First-principles data

## Nb_Ir substitutional defect in amorphous Ir45Ta55, mean value over the sites sampled
PBEsol on r²SCAN geometries results
remark: not checked against measurements; a learned potential made the glass; some hops differ from the host atom's; only 1 site gave a value; sites were chosen for an easy hop of the host's atom
binding energy of the solute–V_Ir pair at neighbouring sites (positive = bound): -0.11 eV